hydroxylated α-cristobalite SiO2(101) (single silanols, 4.9 OH/nm²), band of the Si-O stretch of OH bonded to Hf and Si (one mode per cell) at the reacting site after the step O-HfI3* + H2O → O-HfI2(OH)* + HI (earlier: HfI4 binds at O-H and loses I as HI), 1.6 nm² supercell
functional: r2SCAN+rVV10
remark: not checked against measurements; the product may have lower forms; less sure, as it couples to atoms that were held
infrared intensity (per cell, field normal to the surface): 36 km/mol

hydroxylated α-Al2O3(0001) (15.3 bridging OH/nm²), band of the C-O stretch of CO bonded to Ru (the lower in wavenumber of 2 such; one mode per cell) at the reacting site after the step Ru(chd)(CO)3 → Ru(chd)(CO)2* + CO (chd = 1,3-cyclohexadiene), 1.4 nm² supercell
functional: r2SCAN+rVV10
remark: not checked against measurements; the product may have lower forms
infrared intensity (per cell, field normal to the surface): 9.7 km/mol

amorphous InGaZnO4 with a surface OH density of 6.9 nm⁻², band of the antisymmetric deformation of SiH3 bonded to O (mixed with the bend of OH bonded to Ga and In; the higher in wavenumber of 2 such; one mode per cell) at the reacting site after the step O-H* + SiH3(NiPr2) → O-SiH3* + HNiPr2, 1.2 nm² supercell
functional: GGA-PBEsol
remark: not checked against measurements; one small patch, and a learned potential made the glass; the product may have lower forms; rough, from few k-points
infrared intensity (per cell, summed over both in-plane directions): 470 km/mol

adsorbate-free Mo(110), band of the Mo-C stretch of C bonded to three Mo, O and W (the lower in wavenumber of 2 such; one mode per cell) at the reacting site after the step W(CO)6 → W(CO)5* + CO*, 1.1 nm² supercell
functional: r2SCAN+rVV10
remark: not checked against measurements; the product may have lower forms
infrared intensity (per cell, field normal to the surface): 0.0 km/mol

otherwise H-covered Si(001)-2×1, band of the rock of GeH3 bonded to Ge (2 modes per cell) at the reacting site after the step Ge2H6(g) → Ge2H5* + H* (at the two atoms of one dimer (bare Ge and bare Ge)), 2.4 nm² cell
functional: rev-vdW-DF2
remark: not checked against measurements; the product may have lower forms
infrared intensity (per cell, field normal to the surface): 7.1 km/mol

hydroxylated (-111)-oriented monoclinic HfO2 surface with 2.3 × 10¹⁴ terminal and 2.3 × 10¹⁴ bridging OH per cm², band of the skeletal bend at Si bonded to two C, N and O (2 modes per cell) at the reacting site after the step O-H* + SiMe2(NMe2)2 → O-SiMe2(NMe2)* + HNMe2, 1.3 nm² supercell
functional: r2SCAN+rVV10
remark: not checked against measurements; the product may have lower forms; less sure, as it couples to atoms that were held
infrared intensity (per cell, field normal to the surface): 1.6 km/mol

bare buckled-dimer Ge(100)-p(2×2) surface, band of the skeletal bend at N bonded to two C, Ge and Hf (mixed with the Ge-N stretch of N bonded to two C, Ge and Hf; skeletal bend at Hf bonded to two Ge and three N; the 2nd highest in wavenumber of 3 such; 3 modes per cell) at the reacting site after the step Hf(NEtMe)4 → Hf(NEtMe)3* + NEtMe*, 1.3 nm² supercell
functional: GGA-PBEsol
remark: not checked against measurements; another conformer than in r2SCAN+rVV10; the product may have lower forms
infrared intensity (per cell, field normal to the surface): 7.8 km/mol